ωB97M-V/SMD//B3LYP-D4 with 12 explicit outer waters run on reaction [ReO3(OH)(H2O)] + H3PO4 ⇌ [ReO3(H2PO4)(H2O)2] in aqueous solution, ligand, in any protonation state: phosphate (remark: not checked against measurements, and ωB97M-V/SMD's mean absolute error on binding constants is 2.5 log units; a species may have a lower form) finished: log K value for the reaction at 25 °C = 0.7, standard Gibbs energy of reaction (ΔrG°) at 25 °C = -3.9 kJ mol⁻¹